Calculated properties

4H-carborundum (space group P6_3mc, No. 186), Ga–Cl complex (GaSi–ClC), 4H structure, charge state -2, defect point group C1 by DFT-r2SCAN → shortest Cl–Si bond length at the defect 2.147 angstrom, net spin magnetic moment 0 Bohr magnetons
wurtzite AlN (space group P63mc), B on Al's site next to Si on Al's site, charge 0, C1 symmetry, local vibrational mode: the highest of 3, mainly a stretch of N-Si by DFT-r2SCAN → isotopic shift Δν in the harmonic approximation (³⁰Si relative to ²⁸Si at the Si atom of the defect) -6.6 1/cm, Δω_harm (¹⁴N → ¹⁵N at an N site 1.69 Å from the defect Si) -21.5 1/cm
single Y atom on free-standing graphene with a six-atom vacancy (one ring removed) whose 6 edge atoms are each terminated by one F by r2SCAN+rVV10 (remark: this method missed its lab check; a lower state that displaces an atom of the sheet isn't counted) → binding energy at the most stable site, relative to the free atom (positive = bound) 2.34 eV, energy at the most stable site relative to bulk Y 1.99 eV, energy change from an adatom on the pristine sheet to the most stable site -0.59 eV
orthorhombic Hf0.5Zr0.5O2(100) on amorphous SiO2, Hf atom (bonded to 6 O at 1.94 to 2.59 Å and 1 Si at 2.96 Å; 2.0 Å from the defect's centre; 1.3 Å into the orthorhombic Hf0.5Zr0.5O2 from the interface) at an O vacancy (charge 0; 0.4 Å into the orthorhombic Hf0.5Zr0.5O2 from the interface) in a stack by PBEsol ΔSCF on HSE06 geometries (remark: atoms' shifts narrowly missed their lab check; one small model of the interface; the alloy is an ordered stand-in; the frozen core made Hf's shifts 21% too large in test molecules) → ΔE_B(Hf 4f) relative to the same atom in the defect-free system -0.21 eV, Hf 4f chemical shift due to initial-state effects, relative to the same atom in the defect-free system 0.00 eV, final-state component of the Hf 4f CLS vs. the same atom in the defect-free cell -0.21 eV
α-cristobalite SiO2(101) with a single-silanol density of 4.9 nm⁻², band of the O-H stretch of weakly hydrogen-bonded OH bonded to Hf and Si (one mode per cell) at the reacting site after the step Si-O-H* + HfCl4 → Si-O-HfCl3* + HCl (earlier: SiCl4 binds at O-H and loses Cl as HCl, then H2O replaces the grafted group's Cl with OH, releasing HCl (three times)), 1.6 nm² supercell by r2SCAN+rVV10 (remark: not checked against measurements; the product may have lower forms) → out-of-plane IR intensity per cell 2.4 km/mol
In-Ga-Zn oxide (amorphous, 2:1:3 metal atomic ratio), Zn atom (bonded to 4 O; 2.58 Å from the defect) at interstitial H (charge -1; as a hydroxyl; nearest metals Zn at 2.5 Å, Zn at 2.6 Å, Zn at 2.6 Å, Ga at 2.7 Å and In at 2.7 Å) by DFT-r2SCAN (remark: not checked against measurements; a learned potential made the glass; it may ionize in a larger cell; metals trap two of the electrons, and in HSE06 such forms are almost never as stable as charge +1; without the cell's charged background, about 0.2 eV higher per unit of positive charge; with the core hole its sign may differ) → initial-state zinc 1s core-electron binding energy minus its mean value in the film without defects 0.16 eV, initial-state zinc 1s core-electron binding energy minus that of the same atom without the defect 0.07 eV
Zn2SnO4 (P4122) containing 7.7×10²⁰ cm⁻³ substitutional Ce on Zn sites (3.12% site fraction), periodically repeated neutral dopants, site with 4 O neighbors, r2SCAN lattice constants of the pristine host, no SOC by DFT-r2SCAN (remark: not checked against measurements; the relaxation didn't fully converge) → Fermi velocity relative to that of the undoped band, corrected for supercell zone folding 0.98, Bloch spectral weight of the unfolded band at the Fermi level E_F 95 %, contribution of cerium orbitals to the band on the Fermi surface (FS) 1.4 %, projected weight of the undoped band on the atom to be replaced, at the Fermi surface 1.0 %
hexagonal lanthanum sesquioxide (space group P-3m1, No. 164), O–Si complex (O(i)–Si(La)), charge -1, on the O site with 4 La at 2.37 to 2.45 Å, atom: O with 1 Si at 1.68 Å and 3 La at 2.63 to 2.77 Å, 1.7 Å from the defect by r2SCAN ΔSCF (remark: such values missed their lab check) → O 1s core-level shift relative to the same site in the perfect crystal 0.84 eV, O 1s XPS chemical shift vs. the mean of all oxygen sites in the defect-free crystal 0.97 eV, initial-state term of ΔE_B(O 1s) (defective minus perfect crystal, same site) 0.32 eV, final-state contribution to the O 1s core-level shift relative to the same site in the perfect crystal 0.52 eV
Ti at the Σ5 (310)[001] symmetric tilt grain boundary in bcc W, one solute atom per 0.79 nm² by RPBE (remark: the same calculation in r2SCAN missed its lab check) → min E_seg vs. substitutional solute in bulk W (E_seg < 0: segregation favored) 0.13 eV
tetragonal AlGaSb2 (space group P-4m2, No. 115), interstitial K atom (K(i)), alloy with ordered site occupancies by DD-RSH-CAM + a hydrogenic model with r2SCAN's band mass (remark: a lower state may be missing; spin-orbit coupling matters here, and is left out; this method missed its lab check) → (0/+) level relative to the valence band maximum 1.15 eV, (0/+) level's depth below the conduction band minimum 0.01 eV
a-In-Ga-O (cation ratio In:Ga = 3:1), In atom (bonded to 5 O; to 6 O without the defect; 3.01 Å from the defect) at interstitial H (charge -1; as H on metal; nearest metals In at 1.7 Å, In at 2.0 Å, In at 3.0 Å, In at 3.3 Å and In at 3.4 Å) by HSE06 on r2SCAN geometries (remark: such values missed their lab check, which had only other elements; a learned potential made the glass; usually not the lowest form at this charge) → indium-115 quadrupolar coupling C_Q -223 MHz
amorphous GeSe2, reaction Se-Se + HCl → Se-Cl + H-Se of one molecule with one Se-Se bond, at one 2.35 Å bond picked as typical, with the attacked Se bonded to 1 Se and 1 Ge, and the leaving Se to 1 Se and 1 Ge at an angle of 96° to the bond by PBE0-D3(BJ) on r2SCAN+rVV10 geometries (remark: barely checked against measurements; a learned potential made the glass; other bonds change too; probably about 0.2 eV too low, to judge by coupled cluster on molecules; the highest of 2 saddles; the attacked bond doesn't fully break) → transition-state energy relative to the gas-phase molecule and pristine glass 1.44 eV, transition-state energy above the molecule's lowest state beside the bond 1.73 eV
second intermediate in the aqueous oxidation of the Si-Ge bond of SiH(OH)2-GeH3 (a cluster model of SiGe) by H2O2 with HF, 3 further explicit waters, etchant at 1 mol/L, its parts already together, multistep oxidation; at this point: adduct by ωB97M-V/SMD//B3LYP-D4 → WBI of the Si–Ge bond to the leaving group 0.89, intrinsic atomic orbital (IAO) charge on the Si center 1.24 e, IAO charge q(Ge) of the leaving atom 0.15 e
bare NiSi(010), in the setting Pnma, whose b is the shortest axis, surface Ni atom (bonded to 4 Si, and to I of the adsorbate; 0.2 Å above the adsorbate-free surface's top heavy atom; one of 2 alike) beside reacted HfI4 (split into HfI2 (on Ni and Si), I (on Ni) and I (on Si)), coverage 0.89 per nm² by RPBE ΔSCF on r2SCAN+rVV10 geometries (remark: its lab check passed, but had no case like this; the thin slab distorts; the surface is metastable, as it has a lower form; its calibration, in a metal, may not carry over; other products may be lower) → Ni 2p3/2 binding energy (referenced to the Fermi level, calibrated to one measured line) 852.86 eV
reaction Ni(tmeda)Cl* + AlH(CH3)2Cl* → NiH(tmeda)Cl* + Al(CH3)2Cl* on Al-terminated Ni2Al3(10-11), tmeda: tetramethylethylenediamine by optB88-vdW//rev-vdW-DF2 (remark: the same calculation in rev-vdW-DF2 missed its lab check; the barrier may be far too high, as the path may not begin at the reactant's lowest pose) → activation barrier with respect to the separately adsorbed reactants 1.05 eV
monoclinic hafnium(IV) oxide (space group P2_1/c, No. 14), Cu at the Hf position (CuHf), charge state -2, 1 unpaired electron, off-center Cu by DFT-PBEsol → copper–oxygen separation for the 7th closest O in the combined coordination environment of Cu and its unrelaxed site 2.94 angstrom, radial force constant for the 7th shortest Cu–O contact (counting O atoms neighbouring Cu or its unrelaxed site) -0.6 eV/Å²